Simulation summary

PBEsol run on rhombohedral ordered PdIn0.75Al0.25 (R3, rhombohedral), substitutional cadmium on the indium site (CdIn), substituted fraction x = 1/12 finished: DOS within ~0.4 eV of EF = 0.346 states/eV per atom
HSE06 run on hexagonal ordered Cu6In0.5Ga0.5Sn (P-6m2, hexagonal) (remark: doubtful: it includes the strain energy of another functional's geometry) finished: E_f = -0.06 eV per atom
r2SCAN run on tetragonal barium tungsten oxide, substitutional copper on the tungsten site (CuW), dopant: Cu, 25% finished: a = 5.613 angstrom, unit cell dimension c = 12.81 angstrom, average distance from the impurity site to the 4 nearest atoms = 1.795 angstrom, change in cell volume per atom = -0.134 %
r2SCAN run on monoclinic Al5As3GaSb3 (Pm, monoclinic), neutral aluminum-on-antimony antisite (AlSb) (site 2 of 3), simulation box of 48 atoms (remark: doubtful) finished: theoretical widest gap in the density of states around EF = 0.388 eV, theoretical HOMO-LUMO gap = 0.215 eV
HSE06 run on ordered Sc0.6Ga0.4N, (001) thin film, ~8 Å thick ({110} of the parent cubic lattice) finished: electron affinity (EA) = 2.36 eV
HSE06 run on trigonal AsGa4NP2(11-20) slab (P3m1, trigonal), 5.6 Å thick finished: theoretical lowest direct bandgap = 1.726 eV
GFN1-xTB (tight binding) run on rhombohedral Se3Ti2 (R-3, rhombohedral), substitutional tin on the titanium site (SnTi) (site 3 of 3), dopant: Sn, 6.25% finished: DOS within ~0.4 eV of EF = 2.581 states/eV per atom
PBEsol run on CrAuF6 (R-3), Ni substituting for Cr, 1 in 4 finished: net spin magnetic moment per cell = 6.065 μ_B, maximum atom-resolved spin moment = 1.504 μ_B
PBEsol run on monoclinic CdGa2Se2Te2 (C2, monoclinic), substitutional bismuth on the tellurium site (BiTe), substituted fraction x = 1/10 finished: net spin magnetic moment per cell = 0.926 μ_B, maximum atom-resolved spin moment = 0.200 μ_B
HISS run on B1 zirconium(III) nitride, substitutional antimony on the zirconium site (SbZr), substituted fraction x = 1/16 finished: DOS within ~0.4 eV of EF = 0.256 states/eV per atom
LDA (VWN) run on MgTb (Pm-3m), (110) surface, 8.0 Å film finished: DOS within ~0.2 eV of EF = 8.045 states/eV per atom, spin polarization near EF = -85.95 %, maximum atom-resolved spin moment = 5.858 μ_B
SCAN+rVV10 run on orthorhombic GeLaPt2(0 0 1) slab (Cmcm, orthorhombic), 12.5 Å thick finished: DOS within ~0.2 eV of EF = 0.432 states/eV per atom